Computed values

6-atom Fe cluster on the β-Si<sub>3</sub>N<sub>4</sub>(10-10) surface terminated by 4.5 NH<sub>2</sub> and 4.5 NH per nm², lowest form found, unreacted with the surface by HSE06+D3(BJ)//r²SCAN+rVV10 (remark: the same calculation in r2SCAN+rVV10 missed its lab check; rests on an intact structure that is metastable against reacting with the surface; the program warned about an electronic state) -> splitting energy into 4-atom + 2-atom adsorbed clusters 3.19 eV